Calculated properties

## gaseous ZnEt2(AsH3), name: (arsine)diethylzinc
PBE0-D3(BJ)//ωB97X-D3(BJ) results
remark: not checked against measurements; the ion is at best metastable
adiabatic electron affinity: -0.14 eV
anion vertical detachment energy: 1.16 eV

## gas-phase reaction ZrCp(NMe2)3 + HF → ZrF(NMe2)3 + CpH
PBE0-D3(BJ) results
magnitude of the transition state's imaginary frequency: 749 cm-1
F-H distance in the transition state (breaking bond): 1.161 Å
Zr-C distance in the transition state (breaking bond): 3.617 Å
C-H distance in the transition state (forming bond): 1.403 Å
Zr-F distance in the transition state (forming bond): 2.191 Å